DFT results

CaO in the rock-salt structure with Sr occupying 8 of the 16 Ca sites in the cell, one quasi-random cell, stress-free, space group P1, pseudocubic axes a ≤ b ≤ c by PBEsol on r2SCAN+rVV10 geometries (remark: not checked against measurements) -> mean Born effective charge of O along a -2.41 e, mean Born effective charge of O along b -2.41 e, mean Born effective charge of O along c -2.41 e
8-formula-unit perovskite CaTiO3 cell containing 1 La and 1 Li in place of Ca atoms, lowest arrangement found, stress-free, space group Pm, pseudocubic axes a ≤ b ≤ c by PBEsol on r2SCAN+rVV10 geometries (remark: not checked against measurements) -> mean Born effective charge of O along a -3.09 e, mean Born effective charge of O along b -3.07 e, mean Born effective charge of O along c -2.96 e
CaO in the rock-salt structure with Be occupying 2 of the 16 Ca sites in the cell, one quasi-random cell, stress-free, space group P-1, pseudocubic axes a ≤ b ≤ c by PBEsol on r2SCAN+rVV10 geometries (remark: not checked against measurements) -> mean Born effective charge of O along a -2.25 e, mean Born effective charge of O along b -2.25 e, mean Born effective charge of O along c -2.25 e
perovskite BaTiO3 with 3 Y for Ba and 3 Al for Ti in 8 formula units, one quasi-random cell, stress-free, space group P1, pseudocubic axes a ≤ b ≤ c by PBEsol on r2SCAN+rVV10 geometries (remark: not checked against measurements) -> mean Born effective charge of O along a -2.79 e, mean Born effective charge of O along b -2.84 e, mean Born effective charge of O along c -2.81 e